DFT results

Task: estimate the HSE06 on r2SCAN+rVV10 geometries result for a vacant O site at the 180° domain wall lying in the (100) plane of the polar o-phase (Pca2₁) of Hf₀.₅Zr₀.₅O₂ (with the tetragonal pattern kept and the polar layers in register, cations ordered in planes that alternate along c, charge +2, defect at (0.25, 0.75, 0.25) of the non-polar parent's cell, 3-fold O site, one defect per 51 Å² of wall) (remark: not checked against measurements; the defect changes its form as the wall passes; the periodic cell distorts the wall's potential step; uncorrected for its images' field, which can attract the wall).
Answer: defect energy offset between the two domains, magnitude 0.049 eV

Task: estimate the DFT-PBEsol result for the band of the O-H stretch of hydrogen-bonded OH bonded to Si (the higher in wavenumber of 2 such; one mode per cell) at the reacting site before the step O-H* + O-SiCl3* → (O)2SiCl2* + HCl (earlier: SiCl4 binds at O-H and loses Cl as HCl) on amorphous SiO2 with 4.1 OH per nm² (1.5 nm² cell) (remark: one small patch, and a learned potential made the glass).
Answer: mean bond distance of the stretching bonds 0.980 Å

Q: What does PBEsol on r2SCAN+rVV10 geometries give for Ruddlesden-Popper Sr₃Ti₂O₇ with 2 La_Sr + 2 Al_Ti in a supercell of 2 formula units (lowest arrangement found, stress-free, space group Cmcm, the ideal Ruddlesden-Popper cell's axes a ≤ b) (remark: this method missed its lab check)?
A: The aa component of the electronic dielectric tensor is 4.88, the ε^∞_bb is 4.88 and the ε∞ (E ∥ c) is 4.68.

Q: What does DD-PBE0 on HSE06 geometries give for As on O's site in monoclinic ZrO2 (P21/c) (charge 0, spin 1/2, on the O site with 3 Zr at a mean 2.09 Å, about C1 symmetry, nucleus: O with 3 Zr at 2.08 to 2.23 Å, 2.6 Å from the atom with the most spin) (remark: this charge is never the stable one)?
A: The isotropic part of the ¹⁷O hyperfine tensor is -16.9 MHz, the ¹⁷O anisotropic hfi parameter (A∥ − a)/2 is -6.86 MHz, the oxygen-17 quadrupole coupling constant (QCC) is -1.27 MHz and the atomic spin population (Voronoi partitioning) is 0.044 electrons.

Q: What does RPBE//rev-vdW-DF2 give for the splitting of surface-bound SiCl into adsorbed chlorine and silicon atoms on Ru(0001)?
A: The activation barrier relative to the adsorbed reactant is 0.75 eV.

Q: What does DFT-HSE06 give for Cr on Si's site in Si2N2O (Cmc21) (in its lowest form at each charge) (remark: the supercell may bias an open shell's anisotropy; not checked against measurements)?
A: The hydrostatic strain-induced shift in formation energy for charge state q = 0 at ΔV/V = -1.5% is 66 meV, the hydrostatic strain-induced shift in formation energy for charge state q = 0 at ΔV/V = +1.5% is -76 meV, the strain-induced shift in formation energy under -2% in-plane biaxial strain on (001), charge state q = 0 is 156 meV, the strain-induced shift in formation energy under +2% in-plane biaxial strain on (001), charge state q = 0 is -244 meV, the formation energy change ΔE_form of the defect in charge state 0 (uniaxial stress ∥ [100], -1% strain) is 56 meV and the formation energy change ΔE_form of the defect in charge state 0 (uniaxial stress ∥ [100], +1% strain) is -62 meV.

Q: What does DFT-r2SCAN give for Ge (Fd-3m) doped with 0.463 at.% substitutional B (2.0×10²⁰ cm⁻³) (periodic array of neutral dopants, at the undoped r2SCAN lattice, no spin-orbit coupling, conduction band edge taken at L) (remark: the same calculation in HSE06 missed its lab check; the band edge that is followed isn't the host's outermost in this method)?
A: The calculated ΔEg (undoped host, same hole density, jellium background) is 0.002 eV.

Q: What does r2SCAN ΔSCF on r2SCAN+rVV10 geometries give for a surface Si atom (bonded to 3 Si, and to O of the adsorbate; 0.3 Å below the adsorbate-free surface's top heavy atom) beside intact adsorbed AlMe2(OiPr) on Si(100)-p(2×2) (clean, buckled dimers) (coverage 0.85 per nm²) (remark: its lab check passed, but had no case like this; at best metastable, as a reacted form is lower)?
A: The Si 2p3/2 binding energy (referenced to the vacuum level of the adsorbate-free surface, calibrated to one measured line) is 105.12 eV, the ΔEB(Si 2p3/2) relative to the substrate line is 0.87 eV, the initial-state contribution to the substrate-referenced silicon 2p3/2 binding-energy shift is 0.66 eV and the ΔBE_final(Si 2p3/2) vs. substrate peak is 0.21 eV.

Task: estimate the DFT-r2SCAN result for Al₂O₃/Al₀.₂₅Ga₀.₇₅N(0001) interface with a nearby oxygen vacancy (4.7 Å into the amorphous Al2O3 from interface 2, the N face, (000-1), of Al0.25Ga0.75N against Al2O3, at a site bonded to 3 Al) (remark: one site in one model; shallow levels aren't counted; a lower structure may be missing).
Answer: stable charge state at the VBM of Al₀.₂₅Ga₀.₇₅N 2 e and stable charge state at the CBM of Al₀.₂₅Ga₀.₇₅N 0.00 e

Task: estimate the r2SCAN+rVV10 result for an isolated slab with 16 metal-atom layers built from bulk P21/c HfO₂ in the (110) orientation (bare) (remark: not checked against measurements).
Answer: ECN of cation layer 7 from each surface, averaged over the two sides 6.8 and ECN of cation layer 8 from each surface, averaged over the two sides 6.8

Task: estimate the ωB97M-V//ωB97X-D3(BJ) result for the gas-phase dissociative ionization e⁻ + Zn(NCO)2 → Zn(NCO) + NCO⁺ + 2 e⁻ (remark: not checked against measurements).
Answer: Eth (thermochemical, 0 K) 16.06 eV

Q: What does rev-vdW-DF2 + harmonic transition-state theory give for outdiffusion of atomic hydrogen at the nickel/silicon-terminated NiSi(010) surface (axes b < a < c, 1.7 H atoms/nm², from its most stable site 2.15 to 4.3 Å deep to that up to 2.15 Å deep, no tunneling) (remark: not checked against measurements)?
A: The log₁₀ k (T = 200 °C, k in s⁻¹) is 11.2, the log₁₀ k (T = 300 °C, k in s⁻¹) is 11.6 and the log₁₀ k (T = 400 °C, k in s⁻¹) is 11.8.

Q: What does HSE06 on r2SCAN geometries give for an O atom (bonded to 1 In, 1 Ga and 2 Zn; 3.96 Å from the defect) at an O vacancy (charge 0; the missing O was bonded to 2 In, 1 Ga and 1 Zn; nearest metals Zn at 1.8 Å, Ga at 1.9 Å, In at 2.6 Å, In at 2.6 Å and Ga at 3.3 Å) in amorphous InGaZnO4 of low density (4.75 g/cm³) (remark: such values missed their lab check; a learned potential made the glass)?
A: The electric quadrupole coupling constant C_Q of the O-17 nucleus is -2.75 MHz.

Q: What does rev-vdW-DF2 give for the decomposition of surface-bound MoOCl₂ to surface-bound MoCl₂ and oxygen adatom on Mo(110) (remark: the saddle has no imaginary mode on a rigid slab)?
A: The transition-state Mo–O bond length for the bond being broken is 2.53 Å, the q_Bader(ads) at the TS is -1.46 e and the ZPE correction to Ea,fwd is 0.00 eV.

Q: What does B2GP-PLYP-D3(BJ)//ωB97X-D3(BJ) give for the ZrOCl⁺ + Cl + 2e⁻ channel in electron ionization of gaseous ZrOCl₂ (remark: not checked against measurements)?
A: The Eth (thermochemical, 0 K) is 12.22 eV.

Q: What does HSE06 (partly with r2SCAN force constants) + T-matrix and Boltzmann transport give for tantalum substituting for silicon (TaSi) in 4H-CSi (4H polytype, quasi-cubic (k) Si site, charge +1, no free-carrier scattering, 1e20 defects/cm³) (remark: the same calculation in r2SCAN missed its lab check on dopants that give free carriers; the defect's scattering is probably a little low; from a small supercell, whose images affect the defect strongly)?
A: The defect contribution to the mean phonon scattering rate at 2 THz is 4.4 ns⁻¹, the defect contribution to the mean phonon scattering rate at 3 THz is 110 ns⁻¹, the defect contribution to the mean phonon scattering rate at 4 THz is 710 ns⁻¹, the defect contribution to the mean phonon scattering rate at 6 THz is 110 ns⁻¹, the defect contribution to the mean phonon scattering rate at 8 THz is 79 ns⁻¹ and the defect contribution to the mean phonon scattering rate at 12 THz is 77 ns⁻¹.

Task: estimate the RPBE at r2SCAN's lattice result for the hydrogen–fluorine complex (Hᵢ–F_O) in sapphire (Al₂O₃) (charge -2, C1 symmetry, local vibrational mode: the 2nd highest of 3, a bend or wag of H across its bonds to Al and Al).
Answer: harmonic mode frequency ω (80-site supercell, Brillouin zone sampled at one point) 1343 cm⁻¹

Task: estimate the r2SCAN-D4//ωB97X-D3(BJ) result for the gas-phase dissociative ionization e⁻ + mmp → CH3OCH2C(CH3)2 + O⁺ + 2 e⁻ (parent molecule: 1-methoxy-2-methyl-2-propoxyl radical) (remark: not checked against measurements).
Answer: Eth (thermochemical, 0 K) 17.72 eV

Task: estimate the r2SCAN+rVV10 result for rock salt Al0.75Sc0.25N with Ti on 18.8% of the cation sites and compensating vacancies on 6.25% of the cation sites (stress-free, one quasi-random Al24Sc12Ti9N48 cell).
Answer: effective coordination number of nitrogen 5.3 and mean interatomic distance from N to its bonded neighbors 2.078 Å

Q: What does ωB97X-D3(BJ) give for the gas-phase oxidative addition CoCp(CO) + HCl → CoHCpCl(CO)?
A: The Hirshfeld partial charge on the Co atom of the first reactant is 0.15 e, the r(Cl-H) for the reacting bond of reactant 2 is 1.28 Å, the MBO of the reacting Cl–H bond in reactant 2 is 0.99 and the Hirshfeld charge of the chlorine atom in the second reactant is -0.13 e.

Task: estimate the ωB97M-V//ωB97X-D3(BJ) result for the gas-phase dissociative ionization e⁻ + NFCl → NF⁺ + Cl + 2 e⁻ (remark: not checked against measurements).
Answer: Eth (thermochemical, 0 K) 14.25 eV

Task: estimate the DFT-HSE06 result for nitrogen substituting for oxygen in amorphous gallium zinc oxide with Ga:Zn = 1:2 (at an O site originally bonded to Ga at 1.82 Å, Zn at 1.92 Å, Zn at 1.99 Å) (remark: a learned potential made the glass; not checked against measurements, and a related check on crystals missed; a single hole may be bound too weakly; one site in one model).
Answer: effective correlation energy U 1.05 eV

Q: What does rev-vdW-DF2//r2SCAN+rVV10 give for Mo(CO)6 adsorbed on a full inhibitor layer of trimethylamine (bound by NMe3 → C3H8N* + ½ H2; 3.4 per nm²) on clean (110) facet of W (1.48 nm² cell) (remark: not checked against measurements)?
A: The non-dissociative adsorption energy (negative if bound) is -0.40 eV.

Q: What does ωB97M-V/SMD//B3LYP-D4 give for the first transition state in the aqueous cleavage of the Si-C bond of Si(OH)F2-CH2SiH3 (a cluster model of SiC or SiCO) by HF (3 further explicit waters, etchant at 1 mol/L, associative path; at this point: Si-F forms and 2 H transfers)?
A: The bond order (Wiberg) of the Si–C linkage to the departing fragment is 0.79, the partial charge on the central Si from IAO population analysis is 1.91 e, the IAO partial charge of the leaving carbon atom is -1.13 e and the Wiberg index for the partially formed Si-F bond is 0.20.

Q: What does r2SCAN+rVV10//rev-vdW-DF2 give for SiFI₂ on Co/Si-terminated CoSi(100) (remark: the same calculation in rev-vdW-DF2 missed its lab check; some starts fell apart, so it may be short-lived; the slab's lower magnetic state isn't used)?
A: The formation energy relative to HF(g), SiH₄(g), HI(g) and H₂(g) is -5.20 eV.

Task: estimate the rev-vdW-DF2 result for the band of the bend of OH bonded to two In (one mode per cell) at the reacting site before the step O-H* + SiMe3(NMe2) → O-SiMe3* + HNMe2 on hydroxyl-terminated bixbyite In₂O₃(111) with 3.4 bridging OH groups per square nanometer (1.8 nm² cell) (remark: such values missed their lab check in r2SCAN+rVV10).
Answer: wave number (harmonic) 743 cm⁻¹

Task: estimate the PBEsol (partly with r2SCAN force constants) + T-matrix and Boltzmann transport result for carbon substituting for magnesium (CMg) in MgO (charge -2, 2 unpaired electrons, C relaxed off the site, like an interstitial beside a vacancy, no free-carrier scattering, 1e20 defects/cm³) (remark: the same calculation in r2SCAN missed its lab check on dopants that give free carriers; leaves out scattering by the defect's spin or reorientation).
Answer: LTC at 300 K with the defect modelled solely by its mass difference ΔM 51.8 W m-1 K-1

Task: estimate the DFT-r2SCAN result for S substituting for Co at the Σ3 (112)[1-10] symmetric tilt grain boundary in fluorite CoSi2 (substituting for Co 1.1 Å from the boundary plane, one solute atom per 1.04 nm²) (remark: not checked against measurements).
Answer: segregation energy relative to a substitutional site in bulk CoSi₂ (negative = favorable segregation) -0.54 eV

Task: estimate the r2SCAN with HSE06 band edges result for antimony substituting for boron (SbB) in Al₇BN₈ (Cm) (an ordered alloy, with the pure elements as reservoirs) (remark: not converged with the cell's size; not checked against measurements).
Answer: defect formation energy at mid-gap 3.46 eV and lowest-formation-energy charge state at midgap 2 e

Task: estimate the harmonic transition-state theory on RPBE//rev-vdW-DF2 result for the reaction CHC(O)CHO* + O* → CHC(O)CO* + OH* on Cu(111).
Answer: lg(kf/s⁻¹) at 200 °C, site-normalised, unit coverages 3.9, lg(kf/s⁻¹) at 300 °C, site-normalised, unit coverages 5.5, lg(kf/s⁻¹) at 400 °C, site-normalised, unit coverages 6.7 and common logarithm of the rate constant of the back reaction in s⁻¹ per site, at 300 °C and unit coverages 5.0

Q: What does LAK give for O_i in an a-HfO₂ stack with TiN(001) electrodes on both sides (3.2 Å inside the electrode from interface 1, 8.6×10¹³ per cm²) (remark: one site in one model; not checked against measurements)?
A: The formation energy at the metal gate Fermi level, chemical potential from O₂ molecules is 1.90 eV.

Task: estimate the r2SCAN+rVV10//rev-vdW-DF2 result for scission of surface-bound CHCC into surface-bound CH and C2 on the Al/Ir termination of IrAl(110) (remark: the same calculation in rev-vdW-DF2 missed its lab check).
Answer: activation barrier relative to the adsorbed reactant 0.77 eV